First-principles data

Q: What does MS0 give for Ag_{Au} (next to 8 Au and 6 Mg) in Mg2Au4Sn (C2/m) (1 in 24) (remark: doubtful)?
A: The DOS within ~0.4 eV of EF is 0.291 states/eV per atom.

Task: estimate the r2SCAN+rVV10 result for neutral Va_{Ni} (site 1 of 3) in La2IrNi4Sb3 (P-4m2) (30-atom cell).
Answer: DOS within ~0.4 eV of EF 0.872 states/eV per atom

Q: What does HSE06 give for neutral Va_{N} (site 4 of 4) in Hf4NbCN4 (Cm) (30-atom cell)?
A: The DOS within ~0.4 eV of EF is 0.274 states/eV per atom.

Task: estimate the HISS result for Mg_{In} (site 4 of 4) in In4Ga2N3As3 (P3m1) (1 in 16).
Answer: DOS within ~0.4 eV of EF 0.085 states/eV per atom

Q: What does WC give for Ca3Ga5 (P21/m)?
A: The DOS within ~0.4 eV of EF is 0.322 states/eV per atom.

Task: estimate the PBEsol result for Pt_{Pd} (next to 10 Pd and 2 Te) in Pd7Te (Fm-3m) (14.3% Pt).
Answer: DOS within ~0.4 eV of EF 1.167 states/eV per atom

Q: What does HSE06 give for In_{Nb} in α-NbPd3 (1 in 9)?
A: The DOS within ~0.4 eV of EF is 0.338 states/eV per atom.

Q: What does r2SCAN+SOC give for neutral Va_{Si} (site 2 of 4) in Si2CGe (Pmc21) (32-atom cell)?
A: The DOS within ~0.4 eV of EF is 0.147 states/eV per atom.

Task: estimate the r2SCAN+SOC result for HfZr3In4N8 (I4mm).
Answer: DOS within ~0.4 eV of EF 0.170 states/eV per atom

Task: estimate the r2SCAN+SOC result for rhombohedral perovskite LaCuO3.
Answer: DOS within ~0.4 eV of EF 0.241 states/eV per atom

Task: estimate the WC result for Zn_{Al} (site 1 of 2) in Cu5Al (P3m1) (25% Zn).
Answer: DOS within ~0.4 eV of EF 0.309 states/eV per atom

Q: What does r2SCAN give for VIr2Se6 (C2/m)?
A: The DOS within ~0.4 eV of EF is 0.507 states/eV per atom.

Q: What does PBEsol give for Hf_{Zr} in LaZrTe3 (C2/m) (1 in 6)?
A: The DOS within ~0.4 eV of EF is 0.502 states/eV per atom.

Q: What does optB86b-vdW give for NbPd12Sn3 (P4/mmm)?
A: The DOS within ~0.4 eV of EF is 0.393 states/eV per atom.

Task: estimate the r2SCAN result for a neutral Nb vacancy (site 3 of 3) in TaNb3W2C3 (P3m1) (36-atom cell).
Answer: DOS within ~0.4 eV of EF 0.432 states/eV per atom

Q: What does BLYP give for La5TlSe3S (Cm)?
A: The DOS within ~0.4 eV of EF is 0.554 states/eV per atom.